First-principles data

Calculations on tungsten disulfide (No. 194) (-1% biaxial strain in the (0001) plane) with PBE+D3(BJ) yield an energy relative to the unstrained structure of 3.358 meV atom⁻¹ and a mean in-plane stress (negative in compression) of -3.139 GPa.
Calculations on cubic perovskite cesium lead chloride with GGA-PBE yield a calculated energy gap of 2.22 eV.
With GGA-PBE, we obtain for ScCu2GaO4 (P-3m1) (+3% biaxial strain in the (0001) plane) an a-axis lattice constant of 3.228 Å, a length of lattice vector c of 11.33 Å, a ρ of 4.965 g/cm3, a mean NN distance of 1.910 Å, a minimum distance from Ga to its nearest neighbors of 2.091 Å and a first-shell Ga bond distance (max.) of 2.091 Å.
Calculations on Zr3SiO8 (No. 123) (at 4.5 GPa) with DFT-LDA yield an effective mass of electrons of 0.33 m₀.
With DFT-LDA, we obtain for GePbC2 (No. 187) an elastic modulus C33 of 29.07 GPa, an elastic modulus C44 of 14.58 GPa and a Voigt-Reuss-Hill Poisson ratio ν_VRH of 0.279.
Calculations on NbW2MoS8 (P3m1) with PBE+D3(BJ) yield an E_f of -1.02 eV/atom.
Calculations on Fe3Co2O5 (No. 166) (-0.5% uniaxial strain along [0001]) with GGA-PBEsol (remark: doubtful) yield a length of lattice vector c of 34.55 Å.
Calculations on Ag2MnSnS4 (No. 121) with MS2 yield a magnetic moment of 0.62 μ_B/atom.
Calculations on SnGe (Imm2) (+1.2% biaxial strain in the (100) plane) with GGA-PBEsol yield an a-axis lattice constant of 4.275 Å, a cell length b of 4.376 Å, a length of lattice vector c of 31.02 Å, a ρ of 5.476 g/cm3, a mean NN distance of 2.622 Å and a minimum distance from Ge to its nearest neighbors of 2.536 Å.
Calculations on rock-salt silver fluoride (+0.75% biaxial strain in the (001) plane) with PET-MAD-S 1.6 (machine-learned potential) yield an energy relative to the unstrained structure of 0.423 meV atom⁻¹ and a mean in-plane stress (negative in compression) of 0.533 GPa.
Calculations on Li2MnFeO4 (No. 3) (+1.5% uniaxial strain along [010], other dimensions held) with GGA-PBEsol yield a largest atomic spin magnetic moment of 3.592 Bohr magnetons, an energy relative to the unstrained structure of 0.847 meV atom⁻¹ and a stress along the uniaxial loading direction (positive for tension) of 2.641 GPa.
With SevenNet-0 (machine-learned potential), we obtain for KNaGa2O4 (P1) a polycrystalline transverse sound velocity of 3.241 km s⁻¹ and a Debye temperature from elastic wave velocities of 473.5 K.
Calculations on Au5HI4 (No. 139) (on the lattice of Au5HBr4) with PBE+D3(BJ) yield a mean NN distance of 2.258 Å and an average I-site bond length (2 nearest neighbors) of 2.632 Å.
With PBE+D3(BJ), we obtain for NbWO4 (No. 8) a D(E) averaged from about 0.2 eV below to about 0.2 eV above EF of 0.342 states/eV per atom.
With HSEsol, we obtain for rock-salt germanium telluride a calculated Eg (direct) of 0.332 eV.
With MACE-MPA-0 (machine-learned potential), we obtain for pyrochlore Lu2Ti2O7 (Fd-3m) (-3% biaxial strain in the (001) plane, other dimensions held) an energy relative to the unstrained structure of 32.77 meV atom⁻¹ and a mean in-plane stress (negative in compression) of -16.25 GPa.
Calculations on Ca2MnGeO5 (No. 8) with PBE+U yield a largest atomic spin magnetic moment of 4.610 Bohr magnetons.
With GGA-PBE, we obtain for Y2MnFeO6 (No. 225) a D(E) averaged from about 0.2 eV below to about 0.2 eV above EF of 0.266 states/eV per atom, a degree of spin polarisation around EF of -84.23 % and a largest atomic spin magnetic moment of 3.413 Bohr magnetons.
With GGA-PBEsol, we obtain for CuAu-ordered Ga2AsSb (remark: doubtful) an elastic modulus C44 of 42.34 GPa, a Voigt-Reuss-Hill Poisson ratio ν_VRH of 0.270, a calculated Vickers hardness (empirical relation) of 4.849 GPa, a longitudinal sound velocity vl (polycrystalline) of 4.324 km s⁻¹, a polycrystalline transverse sound velocity of 2.426 km s⁻¹ and a Debye temperature from elastic wave velocities of 272.8 K.
Calculations on NaLaAg2Zn2 (Cm) (-1.6% uniaxial strain along [010]) with GGA-PBE yield a D(E) averaged from about 0.2 eV below to about 0.2 eV above EF of 0.644 states/eV per atom, an energy relative to the unstrained structure of 1.130 meV atom⁻¹ and a stress along the uniaxial loading direction (positive for tension) of -0.847 GPa.
With r²SCAN, we obtain for InAlO3 (No. 155) (+2.25% uniaxial strain along [0001], other dimensions held) an energy relative to the unstrained structure of 4.666 meV atom⁻¹ and a stress along the uniaxial loading direction (positive for tension) of 6.925 GPa.
Calculations on Sr2ZrNbO6 (No. 123) with GGA-PBE yield a D(E) averaged from about 0.2 eV below to about 0.2 eV above EF of 0.202 states/eV per atom.
Calculations on YRe2SiC (No. 63) (+1.5% uniaxial strain along [001], other dimensions held) with r²SCAN yield a D(E) averaged from about 0.2 eV below to about 0.2 eV above EF of 0.449 states/eV per atom, an energy relative to the unstrained structure of 3.640 meV atom⁻¹ and a stress along the uniaxial loading direction (positive for tension) of 4.929 GPa.
With PW91, we obtain for ZrVC2 (P4/mmm) (on the lattice of ZrTaC2) a D(E) averaged from about 0.2 eV below to about 0.2 eV above EF of 0.562 states/eV per atom and a mean Fermi velocity ⟨vF⟩ of 3.532 10⁵ m/s.